Within r2SCAN+rVV10, ordered Cs<sub>0.5</sub>Na<sub>0.5</sub>NiF<sub>3</sub> (space group Amm2, No. 38) is found to have a density ρ of 4.92 g/cm3, an energy relative to competing phases of 56 meV/atom and an atomisation energy per atom of 4.27 eV atom⁻¹. SmOsSi<sub>3</sub> (space group I4mm, No. 107) was studied in PBE, where its density ρ equals 7.94 g/cm3, its energy relative to competing phases equals 5 meV/atom and its Fermi-level density of states equals 0.37 per eV per atom. Within r2SCAN+rVV10, indium(I) tetrafluoroborate (InBF<sub>4</sub>) (space group I4<sub>1</sub>/amd, No. 141) is found to have a density ρ of 3.46 g/cm3, an energy relative to competing phases of 40 meV/atom and an atomisation energy per atom of 4.78 eV atom⁻¹. BaSb (space group P-62m, No. 189) was studied in r2SCAN+rVV10, where its density ρ equals 5.02 g/cm3, its energy relative to competing phases equals 2 meV/atom and its atomisation energy per atom equals 3.73 eV atom⁻¹. ScUO<sub>4</sub> (space group Ibam, No. 72) was studied in r2SCAN, where its density ρ equals 8.12 g/cm3, its energy relative to competing phases equals 13 meV/atom and its atomisation energy per atom equals 7.15 eV atom⁻¹. Within PBE, CeBC<sub>3</sub> (space group Pbam, No. 55) is found to have a density ρ of 5.79 g/cm3, an energy relative to competing phases of 47 meV/atom, an atomisation energy per atom of 7.07 eV atom⁻¹ and a Fermi-level density of states of 0.86 per eV per atom. WMnFe<sub>3</sub>Ge<sub>2</sub> (space group R3m, No. 160) was studied in PBE, where its density ρ equals 10.04 g/cm3, its energy relative to competing phases equals 34 meV/atom, its atomisation energy per atom equals 5.01 eV atom⁻¹ and its Fermi-level density of states equals 0.41 per eV per atom. Cs2CdGeS4 (space group C2) was studied in PBE, where its density ρ equals 3.44 g/cm3 and its atomisation energy per atom equals 3.16 eV atom⁻¹.